Computed values

K5HfO3N (space group P21/c) by r2SCAN meta-GGA → max. atomic moment 0.18 Bohr magnetons, saturation magnetic polarisation Js 0.00 T, absolute DOS spin polarization at EF 0.00 %, E(lowest non-FM order) − E(FM) -8 meV per magnetic atom
MnO2 (space group I4/m) by r2SCAN+U → energy gain of noncollinear order over the lowest collinear state 0.0 meV per magnetic atom, energy lowering due to spin noncollinearity with the structure frozen 0.0 meV per magnetic atom, energy gain of noncoplanar order over the lowest coplanar or collinear state 0.0 meV per magnetic atom, energy gain ΔE of the lowest spin order identified, collinear or noncollinear, vs. the candidate's own order 0.0 meV per magnetic atom, net magnetization per magnetic atom after relaxation of the spin directions 0.00 Bohr magnetons, magnetisation μ₀M with spins free to rotate 0.00 T
K3MnGa2O6(OH)4 (space group P1) by r2SCAN meta-GGA → calculated E_gap 0.86 eV
GeIr2O7 (space group C2221) by r2SCAN+rVV10 → crystal density 9.33 g/cc, formation energy with respect to competing phases 63 meV atom⁻¹, cohesive energy Ec 5.03 eV atom⁻¹, density of states at the Fermi level 0.29 per eV per atom
SrZr2O5 (space group Cmcm) by r2SCAN meta-GGA → net magnetization 0.00 μB/atom
BaLa2Re4O12 (space group Amm2) by HSE06 hybrid DFT → calculated E_gap 2.28 eV
hafnium sesquioxide (Hf2O3) (space group P42/nmc) by r2SCAN meta-GGA → enthalpy of formation -3.32 eV atom⁻¹
V2O5 (space group P21/m), no spin by r2SCAN+U+rVV10 → enthalpy of formation -2.24 eV atom⁻¹ [expt.: V2O5 (orthorhombic, Pmmn): formation enthalpy = -1551 kJ/mol, or -2.296 eV/atom (298 K)]